PBEsol on HSE06 geometries run on GaAs, complex of substitutional O on the As site and a Ga vacancy defect (OAs–VGa), charge 0, spin 1, about Cs symmetry, nucleus: As with 4 Ga at 2.45 to 2.48 Å, 4.13 Å from the atom with the most spin, mean of 2 alike (remark: the isotropic part lacks core polarization; in a test radical the isotropic part was over 25% off the all-electron value) finished: ⁷⁵As isotropic hfcc = 10.4 MHz, ⁷⁵As dipolar hyperfine coupling A_dip (A∥ = A_iso + 2A_dip) = 6.31 MHz